DFT results

CoNi2W (I4/mmm), aluminum at the nickel position, 1 in 18 / r2SCAN / ΔE_sub: -0.39 eV